Calculated properties

Crystal & Space group & Case & Theory & Remark & Isotropic part of the ²⁹Si hyperfine tensor [MHz] & Anisotropic ²⁹Si hyperfine constant b (A∥ = a + 2b) [MHz] \\
\hline
3C-SiC & F-43m & Si on C's site, 3C polytype, charge +1, spin 1/2, about Cs symmetry, nucleus: Si with 3 C at 1.87 to 1.88 Å and 1 Si at 2.16 Å, 2.16 Å from the atom with the most spin & DFT-HSE06 & the isotropic part lacks core polarization & 9.36 & -1.19 \\
diamond cubic elemental silicon & - & Co interstitial, charge 0, spin 1/2, about D3d symmetry, nucleus: Si with 4 Si at 2.33 to 2.36 Å, 4.49 Å from the atom with the most spin, mean of 6 alike & r²SCAN on HSE06 geometries & not HSE06's ground state; the isotropic part lacks core polarization & -2.70 & -0.53 \\